First-principles data

(11-20) BaPt₄Cu surface (#187) by r2SCAN → work function 4.1 eV
PbZn2O4 (P4122) by r²SCAN+U → density 7.78 g/cm³, energy above competing phases 14 meV/atom
Sr₉Y₂Bi₂Se₉ (#12), no spin by r2SCAN → energy of formation -2.1 eV per atom
KPt4Si4 (I422), (001) surface by r2SCAN → work function 3.1 eV
NdNiIn (#189) by r2SCAN → density 8.23 g/cm³, energy above competing phases 4 meV/atom, states at Fermi level 0.95 per eV per atom
ZnAl₃₁As₃₁Po (#160) by PBEsol → shear modulus 38 GPa, Young's modulus 97 GPa
(100) Cu₂SiO₃ surface (#71) by r2SCAN (remark: perhaps lowered by a distortion) → surface energy 0.7 J/m²
HfSn₄O₁₀ (#65) by r2SCAN → bulk modulus 211 GPa
Zr₂AlSi₃ (#38) by r2SCAN → volume 17 Å³ per atom
(11-28) TiSeS surface (#186) by r²SCAN+rVV10 → surface energy 0.6 J/m²
rhodonite (manganese(II) metasilicate) (#2) by r²SCAN+U (on a learned potential's structures, which DFT didn't relax again where its forces were small, with any size correction from that potential's own relaxations) → migration barrier for interstitial Cu along the easiest path 1.03 eV
Ca₃MoO₆ (#167) by HSE06 → computed least direct gap 3.86 eV
Tl₂WO₆ (#150) by r²SCAN+U → energy of formation -1.4 eV per atom
NiRhPb3 (Pnma) by r2SCAN → computed band gap 0.0 eV
aluminum orthotantalate (#109) by HSE06 → computed least direct gap 4.31 eV, computed band gap with spin-orbit coupling 4.29 eV
Co₂HfGe (#194) by r2SCAN → energy of formation -0.4 eV per atom
PbZn(BO₃)₂ (#13) by HSE06 → computed band gap 2.7 eV
Co₅Ga₄Bi₂ (#12) by r2SCAN → energy of formation 0.0 eV per atom
PtZn3 (Pm-3n), (110) surface by r2SCAN → surface energy 1.3 J/m²
Pt₉Au₅GeB₂ (#157) by LDA → bulk modulus 224 GPa
SrLu2Hf4S12 (P-31m) by r²SCAN+rVV10 → net moment 0.0 μB per atom
MgRuSi (#129) by r2SCAN → bulk modulus 111 GPa
(101) CaPdAlSi₂ surface (#119) by r2SCAN → surface energy 1.2 J/m²
SrAl2O4 (P21), neutral O vacancy by r2SCAN → change of the net moment by a vacancy 0.00 μB
(213) Pd₂AuIn surface (#139) by r2SCAN → surface energy 1.3 J/m²
LiTl2In3F12 (P21/c), (10-2) surface by r²SCAN+rVV10 → ionization potential 6.9 eV
HgAlPSe (#29) by r²SCAN+rVV10 → density 5.88 g/cm³, energy above competing phases 33 meV/atom, cohesive energy 3.19 eV/atom
Pb4Zr3TiO12 (Pm) by r²SCAN+rVV10 → net moment 0.0 μB per atom
Mn₉Cu₂Al₅ (#123) by r2SCAN → energy of formation -0.2 eV per atom
Dy₂MgGeO₆ (#14) by HSE06 → static permittivity 16
LiSn₂As₂ (#166) by r²SCAN+rVV10 → volume 23 Å³ per atom
ZrTi2GeSi5 (Cmcm) by r2SCAN → density 4.83 g/cm³, energy above competing phases 28 meV/atom, cohesive energy 5.25 eV/atom, states at Fermi level 0.25 per eV per atom